Calculated properties

r²SCAN gives TlSr2NbO6 (P21/c) (at 300 K) a median MFP of heat-carrying phonons of 23 nm, a median vg (heat carriers) of 2.6 km s⁻¹ and a median lifetime of heat-carrying phonons of 7.8 ps.
r²SCAN predicts that Al4SnS7 (Pmn2_1) (at 600 K) has a median MFP of heat-carrying phonons of 46 nm, a median vg (heat carriers) of 2.2 km s⁻¹ and a median lifetime of heat-carrying phonons of 17 ps.
r²SCAN predicts that ordered HgGeAs0.5P1.5 (C2) (at 600 K) has a median MFP of heat-carrying phonons of 17 nm, a median vg (heat carriers) of 1.9 km s⁻¹ and a median lifetime of heat-carrying phonons of 11 ps.
r2SCAN+rVV10 predicts that KMgSb (P4/nmm) (at 300 K) has a median MFP of heat-carrying phonons of 32 nm, a median vg (heat carriers) of 2.0 km s⁻¹ and a median lifetime of heat-carrying phonons of 16 ps.
r2SCAN+rVV10 gives 1T-HfS2 (P-3m1) (at 600 K) a median MFP of heat-carrying phonons of 40 nm, a median vg (heat carriers) of 3.1 km s⁻¹ and a median lifetime of heat-carrying phonons of 12 ps.
r²SCAN gives Na5GeP3 (P2_1/c) (at 300 K) a median MFP of heat-carrying phonons of 6.4 nm, a median vg (heat carriers) of 2.3 km s⁻¹ and a median lifetime of heat-carrying phonons of 2.5 ps.
r2SCAN+U gives Mg(VO)2(PO4)2 (C2/m) (at 300 K) a median MFP of heat-carrying phonons of 33 nm, a median vg (heat carriers) of 3.6 km s⁻¹ and a median lifetime of heat-carrying phonons of 7.3 ps.
r²SCAN predicts that CaBe2N2 (I4/mcm) (at 600 K) has a median MFP of heat-carrying phonons of 4.3 nm, a median vg (heat carriers) of 5.0 km s⁻¹ and a median lifetime of heat-carrying phonons of 1.1 ps.
r2SCAN+U predicts that La3YFe4O12 (Pm) (at 600 K) has a median MFP of heat-carrying phonons of 25 nm, a median vg (heat carriers) of 3.2 km s⁻¹ and a median lifetime of heat-carrying phonons of 6.0 ps.
r²SCAN predicts that SrMnPtO6 (P312) (at 300 K) has a median MFP of heat-carrying phonons of 23 nm, a median vg (heat carriers) of 2.5 km s⁻¹ and a median lifetime of heat-carrying phonons of 9.6 ps.
r2SCAN+rVV10 gives ordered Sn0.5Ge0.5Se (Pmn2_1) (at 600 K) a median MFP of heat-carrying phonons of 6.7 nm, a median vg (heat carriers) of 1.5 km s⁻¹ and a median lifetime of heat-carrying phonons of 4.2 ps.
r²SCAN predicts that PrSbO4 (P2_1/c) (at 300 K) has a median MFP of heat-carrying phonons of 27 nm, a median vg (heat carriers) of 2.9 km s⁻¹ and a median lifetime of heat-carrying phonons of 7.7 ps.